Calculated properties

Task: estimate the r2SCAN result for Bi substituting for Sb (site 1 of 4) in Ga5Al3As4Sb4 (space group Cm) (1 in 8).
Answer: cell length a 27.45 Å, lattice parameter b 4.190 Å, cell length c 7.262 Å, average distance from the dopant site to its 4 nearest neighbors 2.667 Å and change in cell volume per atom 0.644 %

Q: What does HSE06 give for a neutral oxygen interstitial defect (O_i) in CrMn2C (space group #63) (24-atom supercell, referenced to the pure elements) (remark: doubtful: it includes the strain energy of another functional's geometry)?
A: The E_f is -0.3 eV.